Simulation summary

According to PBEsol+DMFT, MnFe2Ge (space group I4/mmm) has a largest local d moment surviving at long times in the paramagnet of 2.765 μ_B and a largest equal-time local magnetic moment of any d shell of 3.087 μ_B.
At the DFT-PBEsol level, a neutral Ge-on-Se antisite defect (site 3 of 3) in Sn2Ge3S2Se3 (space group Cm, No. 8) (30-atom host supercell) shows a mean outward NN displacement Δr around the defect of -0.122 angstrom and a maximum change in position of a host atom of 0.185 angstrom.
According to DFT-r2SCAN, Sn substituting for P (site 3 of 3) in In7NP6 (space group Cm) (1 in 12) has a calculated energy separation between the highest filled and lowest empty states of 0.000 eV.
At the DFT-r2SCAN level, the (100) surface of Mo2BC (space group Cmcm) (7.7 Å film) shows an average nearest-neighbour interatomic distance of 1.991 angstrom, a film thickness measured between the outermost atomic centers of 6.395 angstrom and a min. internuclear distance of 1.710 angstrom.
According to HSE12s, the (11-20) Ti2TaO6 surface (space group P-31m, No. 162) (5.0 Å thick) has a calculated band-gap energy of 1.60 eV.
According to WC, the neutral Ga vacancy (site 5 of 5) in AlGa5N6 (space group Pm, No. 6) (relative to the pure elements, supercell of 24 atoms) (remark: doubtful: it includes the strain energy of another functional's geometry) has an E_f of 7.26 eV.
According to DFT-PBEsol, a Pd atom occupying a Cu lattice site (site 2 of 5) in Cu5Ag4 (space group Cm, No. 8) (1 out of 20) has a substitution energy of -0.41 eV.
According to v2-sregTM, the neutral Fe vacancy in FeLaSi3 (space group I4mm, No. 107) (25-atom host supercell) has an electronic DOS in a window of about ±0.4 eV centered on the Fermi energy of 0.433 states/eV per atom.
At the DFT-HSE06 level, the (100) Ti4N5 surface (space group I4/m, No. 87) (13.2 Å thick) shows an electronic DOS in a window of about ±0.2 eV centered on the Fermi energy of 0.168 states/eV per atom.
According to SevenNet-l3i5+D3(BJ) (machine-learned potential), NbTaAlLaO8 (space group P2, No. 3) (remark: doubtful: the cell and its end members may not have kept one structure) has an energy of mixing ΔE_mix (reference states: LaAlTa2O8 and LaAlNb2O8, both in space group P2) of 0.244 meV per atom.
According to DFT-r2SCAN, the (11-20) surface of Si4C (space group R-3m) (7.0 Å film) has a γ_surf of 1.11 J/m².
According to DFT-PBEsol, an As atom occupying a Te lattice site (site 1 of 3) in Hg4Cd4S5Te3 (space group Pm, No. 6) (1 out of 6) (remark: doubtful: the moment doesn't fit the electron count, so bands are partly filled on this k-mesh) has a M_tot per cell of 0.666 μ_B and a maximum local spin moment of 0.134 μ_B.
According to DFT-r2SCAN, the neutral Sr vacancy in Au4SrBa3 (space group Im-3m, No. 229) (32-atom host supercell) has an electronic DOS in a window of about ±0.4 eV centered on the Fermi energy of 0.699 states/eV per atom.
According to DFT-HSE06, a neutral Mn-on-Al antisite defect in Al2Mn2YC (space group P4/mmm, No. 123) (relative to the pure elements, supercell of 24 atoms) (remark: doubtful: it includes the strain energy of another functional's geometry) has an E_f of 1.25 eV.
According to DFT (LDA), a Ti atom occupying an Al lattice site in AlWO4 (space group C2/m, No. 12) (1 out of 8) has a calculated largest Eg near the Fermi energy of 0.871 eV and a calculated energy separation between the highest filled and lowest empty states of 0.000 eV.
According to rev-vdW-DF2, ScTeS2 (space group P2_1/m, No. 11) has an energy of mixing ΔE_mix (reference states: ScTe3 and ScS3, both in space group Cmcm) of -72.86 meV per atom.